InSr5Ge2 in Fmmm, neutral Sr-site vacancy (14-fold site), 32-atom simulation cell by PBEsol => density of states within about 0.4 eV of the Fermi level 0.829 states/eV per atom
Pd6Ca2Si in R-3m by r²SCAN => density of states within about 0.4 eV of the Fermi level 0.222 states/eV per atom
VTiHfSi2Ge in Pmmn by LDA => density of states within about 0.4 eV of the Fermi level 0.708 states/eV per atom
Al4La3Ge2 in C2/m, substitutional Bi on the Ge site, substituted fraction x = 1/6 by HSEsol => density of states within about 0.4 eV of the Fermi level 0.254 states/eV per atom
Al3Rh in P42/mnm, substitutional Ga on the Al site (2-fold site), substituted fraction x = 1/24 by PBEsol => density of states within about 0.4 eV of the Fermi level 0.230 states/eV per atom
Au8CuGe2 in C2/m, neutral Cu-on-Ge antisite, 33-atom cell by r²SCAN => density of states within about 0.4 eV of the Fermi level 0.280 states/eV per atom
L12 Al3U, substitutional In on the Al site, substituted fraction x = 1/24 by PBEsol (remark: not the ground state) => density of states within about 0.4 eV of the Fermi level 1.587 states/eV per atom, spin polarisation near the Fermi level 46.78 %, net spin moment of the cell 17.8 μB, largest spin moment on one atom 1.763 μB
W3Ta2S5Se5 in Cm, neutral S-site vacancy (site 2 of 5), 30-atom simulation cell by r2SCAN+D3(BJ) => density of states within about 0.4 eV of the Fermi level 0.289 states/eV per atom
Al4Mo11Nb in Amm2, neutral Mo-site vacancy (site 5 of 6), 32-atom simulation cell by mTASK => density of states within about 0.4 eV of the Fermi level 0.489 states/eV per atom
Pd4Hf3Si4 in Immm, substitutional Ge on the Si site (next to 6 Hf, 2 Pd and 1 Si), dopant: Ge, 5% by HSE06 => density of states within about 0.4 eV of the Fermi level 0.225 states/eV per atom
GaCuHf4 in P4/mcc, neutral interstitial B, 24-atom simulation cell by HSE12s => density of states within about 0.4 eV of the Fermi level 0.753 states/eV per atom
Au8CuTi in C2/m by SG4 => density of states within about 0.4 eV of the Fermi level 0.453 states/eV per atom
Cu3Ni3Ti2 in R32, neutral antisite Ni on the Ti sublattice, 32-atom simulation cell by HISS => density of states within about 0.4 eV of the Fermi level 0.386 states/eV per atom
1T-PtSe2 in P-3m1, substitutional Mg on the Pt site, dopant: Mg, 11.1% by vdW-DF3-opt2 => density of states within about 0.4 eV of the Fermi level 0.306 states/eV per atom
Pd2TiZrSi4 in Pm, substitutional Ge on the Si site (site 4 of 4), dopant: Ge, 25% by r²SCAN => density of states within about 0.4 eV of the Fermi level 0.413 states/eV per atom
SnWS4 in Cm, substitutional Nb on the W site, substituted fraction x = 1/6 by HSE06 => density of states within about 0.4 eV of the Fermi level 0.213 states/eV per atom
NiSrSiN in P4/nmm, substitutional C on the N site, substituted fraction x = 1/8 by GAM => density of states within about 0.4 eV of the Fermi level 0.356 states/eV per atom
hexagonal Pt2Si, substitutional Ni on the Pt site (11-fold site), dopant: Ni, 5.56% by PBEsol => density of states within about 0.4 eV of the Fermi level 0.214 states/eV per atom
La2NiO4 in Cmce, Ba substituting for La, 25% Ba by PBEsol (remark: doubtful: the moment doesn't fit the electron count, so bands are partly filled on this k-mesh) => density of states within about 0.4 eV of the Fermi level 0.251 states/eV per atom, spin polarisation near the Fermi level -32.60 %, net spin moment of the cell 0.583 μB, largest spin moment on one atom 0.871 μB
Sr4PSe2 in P21/m by r²SCAN => density of states within about 0.4 eV of the Fermi level 0.414 states/eV per atom
MoTiW2Te8 in Pmm2, neutral interstitial Cu, 24-atom simulation cell by r2SCAN-L => density of states within about 0.4 eV of the Fermi level 0.311 states/eV per atom
Mg4Ag2Cu in R-3m, neutral Ag vacancy, 28-atom cell by AM05 => density of states within about 0.4 eV of the Fermi level 0.341 states/eV per atom
Sr4SbP2 in I-42d, neutral antisite P on the Sb sublattice, 28-atom simulation cell by r²SCAN => density of states within about 0.4 eV of the Fermi level 0.785 states/eV per atom
CdZnAg4Cu6 in Amm2 by PBEsol => density of states within about 0.4 eV of the Fermi level 0.286 states/eV per atom